Simulation summary

- a Si dangling bond (backed by three Si) near the interface of HfO2 on Si(001), 0.6 Å into the Si from interface 1, the upper (001) face of Si against HfO2, total charge 0, reaction: Si-F + H2O → Si-OH + HF: r2SCAN meta-GGA (remark: one path at one site in one model; the bonds that change differ from those named; an end point may not be fully relaxed; the path dips below its end; not checked against measurements) reverse energy barrier 0.44 eV, reaction energy (negative = exothermic) 0.48 eV
- a Si dangling bond (backed by three O) near the interface of SiO2 on Si(001) (model 4), 3.8 Å into the amorphous SiO2 from interface 1, total charge +1, reaction: Si-H + H on an anion → bare Si + H2: r2SCAN meta-GGA (remark: one path at one site in one model; the bonds that change differ from those named; the same calculation in HSE06 missed its lab check) reverse energy barrier 0.77 eV
- O vacancy near the interface of SiO₂ on the ±c polar faces of 4H-SiC, 3.1 Å into the amorphous SiO2 from interface 1, the Si face, (0001), of 4H-SiC against SiO2, total charge 0, reaction: Si-Si + NH3 → Si-NH2 + H-Si: HSE06 hybrid DFT (remark: one path at one site in one model; the bonds that change differ from those named; an end point may not be fully relaxed; the products have a lower arrangement; not checked against measurements) reverse energy barrier 1.89 eV
- hydroxylated monoclinic ZrO₂(1̄11) with 2.3 terminal OH, 2.3 bridging OH and 2.3 H₂O per nm², etch step *Zr + *OH + HF(g) + NH3(g) → *Zr-F + H2O(g) + NH3(g) (HF turning OH into H2O, with NH3 as the proton's relay), 1.33 nm² surface cell: HSE06-D3(BJ)//r2SCAN+rVV10 (remark: not checked against measurements; a higher saddle may lie on the way; the product is barely a minimum; the saddle covers only a later part of the step; the saddle covers only part of the step) ΔE‡_rev (adsorbed products → TS) 0.03 eV
- α-cristobalite SiO₂(101) with 4.9 Q3 silanols (single Si-OH) per nm², reaction O-SiMe3* + Zr(NMe2)4 → O-Zr(NMe2)3* + SiMe3(NMe2) (inhibitor's displacement; following O-H* + SiMe3(NMe2) → O-SiMe3* + HNMe2; the grafted Si is bonded to one O of the surface), 1.63 nm² surface cell: HSE06-D3(BJ)//r2SCAN+rVV10 (remark: not checked against measurements; a barrierless path may exist; other bonds change too; the saddle may be that of another motion) ΔE‡_rev (adsorbed products) 2.18 eV
- Cl-terminated Si₀.₅Ge₀.₅(100)-(2×1) with one Cl per dimer atom, etch step (*Ge)GeCl3 + H(g) → *Ge• + GeHCl3(g) (H• breaking the last Ge-Ge back bond; once the site has reacted with 2 Cl2), at a site with one Ge that starts bonded to Cl at 2.17, Cl at 2.17, Cl at 2.19 and Ge at 2.57 Å, whose 2.57 Å bond breaks, 1.22 nm² cell: rev-vdW-DF2//r2SCAN+rVV10 (remark: r2SCAN+rVV10 missed its lab check on barriers; a lower path may exist; includes the strain of a crowded layer; may include the relief of strain in an etched pit; one random arrangement of the alloy; semilocal DFT tends to lower or remove radicals' barriers) ΔE‡_rev (adsorbed products → TS) 3.25 eV
- (0001) surface of GaN with an Cl : top-Ga ratio of 3 : 4, etch step *GaCl + HF(g) → *GaCl-F + H (on 1 N) (HF splitting its H-F bond), initial first coordination shell of one Ga: N at 1.94, 1.95, 1.97 Å and Cl at 2.17 Å, in-plane cell area 1.05 nm²: r2SCAN+rVV10 (remark: not checked against measurements; a barrierless path may exist; a higher saddle may lie on the way; the polar slab has an unscreened field; the saddle covers only a later part of the step; the saddle covers only part of the step) reverse activation barrier, Ea,rev 0.57 eV
- SiO₂ on pseudomorphic Si₀.₅Ge₀.₅(001) with the in-plane lattice constant of Si, Si dangling bond (backed by two Si and one Ge, a centre of the Pb family) near the interface, 0.9 Å into the Si0.5Ge0.5 from interface 1, total charge 0, reaction: Si-F + H2O → Si-OH + HF: HISS (remark: one path at one site in one model; not checked against measurements) reverse energy barrier 1.06 eV
- Ge(001)-(2×1):Cl surface, apart from the reacting sites, reaction GaCl3(g) → GaCl2* + Cl* (dissociative adsorption) at the two atoms of one dimer (bare Ge and bare Ge), 2.56 nm² surface cell: r2SCAN+rVV10 (remark: this method missed its lab check on barriers; a higher saddle may lie on the way; a lower path may exist; the saddle covers only a later part of the step; the saddle covers only part of the step) barrier for the reverse reaction 0.09 eV
- bare rutile TiO2(110), ligand transfer O* + PCl3 → O-PCl2* + Cl*, which hands Cl to a top Ti atom (originally bonded to 5 O), 1.15 nm² cell: RPBE//r2SCAN+rVV10 (remark: not checked against measurements; a higher saddle may lie on the way; a lower path may exist; a spin crossing wasn't calculated; its electronic state is in doubt; other bonds change too; sensitive to the slab's thickness; the saddle covers only a later part of the step; the saddle covers only part of the step) reverse activation barrier, Ea,rev 0.60 eV
- unpassivated Ti(0001) surface, reaction MoO2Cl2 → MoO2Cl* + Cl* (dissociative adsorption), 1.19 nm² surface cell: rev-vdW-DF2//r2SCAN+rVV10 (remark: r2SCAN+rVV10 missed its lab check on barriers; a higher saddle may lie on the way; a lower path may exist; its electronic state is in doubt; other bonds change too; r2SCAN+rVV10's magnetism here may be an artefact; the saddle covers only a later part of the step; the saddle covers only part of the step) barrier for the reverse reaction 0.23 eV
- hydroxylated monoclinic HfO2(-111), with 2.3 terminal OH and 2.3 bridging OH per nm², reaction O-H* + SiH2(NEt2)2 → O-SiH2(NEt2)* + HNEt2 (first ligand exchange), 1.31 nm² cell: ωB97M-V//r2SCAN+rVV10 (remark: r2SCAN+rVV10 missed its lab check on barriers; a barrierless path may exist; a higher saddle may lie on the way; a lower path may exist; the by-product is still bonded; the reference surface relaxed to a lower form) ΔE‡_rev (adsorbed products) 0.30 eV
- Ge dangling bond back-bonded to three Ge atoms near the Al₂O₃/Ge(001) interface, 0.7 Å into the Ge from interface 1, the upper (001) face of Ge against Al2O3, total charge 0, reaction: Ge-H + H′2 → Ge-H′ + HH′: HSE06 hybrid DFT (remark: one path at one site in one model; an end point may not be fully relaxed; the climb out of an intermediate well exceeds this barrier; more than one step, with one saddle converged; HSE06 and r2SCAN have different tops; not checked against measurements) reverse energy barrier 0.24 eV
- Si(111), with one Br on each top Si atom, etch step F(g) → F (on the site's own Si), with none of the surface's bonds parted (the first reaction of F• near the Si-Si back bond of (*Si)3SiBr), 1.15 nm² cell: rev-vdW-DF2//r2SCAN+rVV10 (remark: r2SCAN+rVV10 missed its lab check on barriers; a barrierless path may exist; another bond may react more easily; its electronic state is in doubt; semilocal DFT tends to lower or remove radicals' barriers; the etchant has already bound at the start; the saddle covers only part of the step; the saddle may be that of another motion) reverse activation barrier, Ea,rev 0.33 eV
- β-Si₃N₄(101̄0) with a mixed termination of 4.5 NH₂ nm⁻² and 4.5 NH nm⁻², etch step (*N)3Si(NH2) + HCl(g) → (*N)2SiCl(NH2) + *NH (HCl breaking the Si-N back bond), 1.32 nm² surface cell: HSE06-D3(BJ)//r2SCAN+rVV10 (remark: r2SCAN+rVV10 missed its lab check on barriers; a higher saddle may lie on the way; the saddle covers only a later part of the step; the saddle covers only part of the step) reverse activation barrier 0.27 eV
- bare InAs(110), etch step *In + *AsH2 + HF(g) → *In-F + AsH3(g) (HF turning AsH2 into AsH3; once the site has reacted with 2 HF), 1.57 nm² cell: HSE06-D3(BJ)//r2SCAN+rVV10 (remark: not checked against measurements; a higher saddle may lie on the way; the saddle covers only a later part of the step; the saddle covers only part of the step) ΔE‡_rev (adsorbed products → TS) 0.04 eV